1. SiO₂ on the (110) surface of Si₀.₇₅Ge₀.₂₅ constrained in plane to the silicon lattice, Si atom (bonded to 3 O at 1.62 to 1.64 Å and 1 Si at 2.41 Å; 1.3 Å from the defect's centre; 2.6 Å into the amorphous SiO2 from the interface) at an O vacancy (charge 0; 3.4 Å into the amorphous SiO2 from the interface) in a stack: r2SCAN ΔSCF on HSE06 geometries (remark: atoms' shifts narrowly missed their lab check; one small model of the interface; the frozen core made Si's shifts 12% too large in test molecules) EB(Si 2p, with defect) − EB(Si 2p, same atom without defect) -0.59 eV
2. (111) crystal plane of beta-phase PbF₂, as a surface, ligand transfer F* + SiCl2(CH3)2 → Cl* + SiFCl(CH3)2, which hands Cl to a top Pb atom (originally bonded to 7 F), 1.35 nm² supercell: r2SCAN+rVV10 (remark: may include a rearrangement of the surface) ZPE(separated products) − ZPE(separated reactants) 0.02 eV